First-principles data

formula & symmetry & functional & remark & mixing enthalpy with respect to Fm-3m LuN and Fm-3m TiN [meV/atom] \\
\hline
LuTiN2 & P4/mmm, tetragonal & LAK & doubtful: it includes the strain energy of another functional's geometry & 187.3 \\